Calculated properties

A neutral iridium-on-titanium antisite (Ir_Ti) in Ti2CrIr in P4/mmm, #123 (periodic cell with 32 atoms) was studied in r²SCAN (remark: doubtful: the cells may be in different spin or electronic states, so their differences needn't come from the stated change), where its density of states within about 0.4 eV of the Fermi level equals 0.624 states/eV per atom and its net spin moment of the cell equals 6.283 μB.

Ca2Sc2AlZn7 in Pm (far pair) was studied in r²SCAN (remark: doubtful: the average over energy may be far from the value at the Fermi level itself, and can even change the other way), where its density of states within about 0.4 eV of the Fermi level equals 0.485 states/eV per atom.

Within r²SCAN, a neutral Ne interstitial in HfZr6In in P-6m2 (24-atom cell) is found to have a density of states within about 0.4 eV of the Fermi level of 0.866 states/eV per atom.

Ta3V2C5 in R-3m was studied in r²SCAN, where its density of states within about 0.4 eV of the Fermi level equals 0.423 states/eV per atom.